Computed values

r2SCAN meta-GGA gives LaSnGe in Cmcm an interband ε2 (0.5 eV) of 49, an interband ε2 (0.75 eV) of 37, an interband ε2 (1 eV) of 37, an interband ε2 (1.25 eV) of 34, an interband ε2 (1.5 eV) of 29 and an interband ε2 (2 eV) of 17.